First-principles data

## TiF₃ (Cmmm, orthorhombic)
r2SCAN+U results
energy separation to the next valence band of the same spin: 0.30 eV

## Na3Sr2UO6 (C2/m)
r2SCAN+U results
energy separation to the next valence band of the same spin: 1.48 eV
splitting between the highest spin-up and highest spin-down valence states: 1.41 eV

## Rb₂PdRh₂S₄ (Fmmm, orthorhombic)
DFT (r2SCAN) results
energy separation to the next valence band of the same spin: 0.01 eV

## Sr₂CrTaO₆ (I4/m, tetragonal)
r2SCAN+U results
energy separation to the next valence band of the same spin: 0.27 eV

## Mg₃FeO₄ (Fmmm, orthorhombic)
r2SCAN+U results
energy separation to the next valence band of the same spin: 1.09 eV

## FePd₃O₆ (Cmmm, orthorhombic)
r2SCAN+U results
energy separation to the next valence band of the same spin: 0.00 eV

## Na₂AmF₆ (P1̄, triclinic)
DFT (r2SCAN) results
energy separation to the next valence band of the same spin: 0.04 eV
splitting between the highest spin-up and highest spin-down valence states: 1.38 eV

## Rb2Bi2USe6 (C2/m)
r2SCAN+rVV10 results
energy separation to the next valence band of the same spin: 0.00 eV

## Cu2MnGeTe2S2 (C2)
DFT (r2SCAN) results
energy separation to the next valence band of the same spin: 0.01 eV

## CuFe₂H₂As₂O₁₀ (P1̄, triclinic)
r2SCAN+U results
energy separation to the next valence band of the same spin: 0.08 eV

## NiSnSbO₆ (C2/c, monoclinic)
r2SCAN+U results
energy separation to the next valence band of the same spin: 0.00 eV

## CuMg₅O₆ (C2/m, monoclinic)
DFT (r2SCAN) results
energy separation to the next valence band of the same spin: 0.51 eV

## ZnMnF₄ (P2₁/c, monoclinic)
r2SCAN+U results
energy separation to the next valence band of the same spin: 0.00 eV

## Ca2PbNpO6 (R3)
DFT (r2SCAN) results
energy separation to the next valence band of the same spin: 0.05 eV

## K₂AgF₅ (C2/c, monoclinic)
DFT (r2SCAN) results
energy separation to the next valence band of the same spin: 0.00 eV

## AcMnO₂S (Cmcm, orthorhombic)
DFT (r2SCAN) results
energy separation to the next valence band of the same spin: 0.00 eV